{"formula": "carbon substituted for oxygen near the interface of amorphous Al2O3 with the (001) face of bixbyite In2O3", "case": "in bixbyite In2O3, 2.5 Å from interface 1", "xc": "HSE", "remark": "one site in one model; shallow levels aren't counted; the defect moves or rebonds away from this site; includes a wider rearrangement of the stack", "stable charge with the Fermi level at the VBM of bixbyite In2O3 [e]": 6, "stable charge with the Fermi level at the CBM of bixbyite In2O3 [e]": 2}